Simulation summary

When Ru(acac)2(CO)2 adsorbed on Al-terminated RuAl(100) precovered with 1.9 acac per nm² (1.61 nm² cell, acac: acetylacetonate) is calculated with rev-vdW-DF2, the shortest C–Al bond length between adsorbate and surface is 2.19 angstrom, the shortest O–Al bond length between adsorbate and surface is 1.83 angstrom, the maximum C-C bond length within the adsorbate is 1.51 angstrom, the max. Ru-O bond length (adsorbate) is 2.26 angstrom, the max. C-O bond length (adsorbate) is 1.43 angstrom and the max. Ru-C bond length (adsorbate) is 1.94 angstrom.